Simulation summary

LaMgTiN3 in I4mm; r2SCAN; volume 13.5 Å³ per atom
ThC in P-3m1; PBEsol; magnetic moment 0.00 μB per atom
Ru4B5 in P6_3/mmc; the RPA on formation and cohesion (on r2SCAN's orbitals); formation energy by the RPA -0.31 eV per atom; cohesive energy by the RPA 6.34 eV per atom
YFeOs in Pnma; r2SCAN; magnetisation μ0M in r2SCAN 0.00 T
LuCr2Ga4 in I4/mmm, (2 1 1) surface; PBEsol; surface energy 1.61 J/m²
CuAuCdO in P4/nmm; PET-MAD, harmonic, on a structure that the potential relaxed and DFT didn't; lowest optical phonon at Γ (negative if imaginary) by a learned potential 6 cm⁻¹; highest phonon at Γ without the LO shift by a learned potential 429 cm⁻¹; lowest phonon among the waves that double the cell (negative if imaginary) by a learned potential -23 cm⁻¹; most imaginary phonon (negative, or 0 if there is none) by a learned potential -23 cm⁻¹; top of the phonon spectrum by a learned potential 488 cm⁻¹
W3SiN5 in P-62m; r2SCAN; formation energy -0.49 eV per atom
BiCuNi2O6 in P-1; r2SCAN+U+rVV10; volume 10.3 Å³ per atom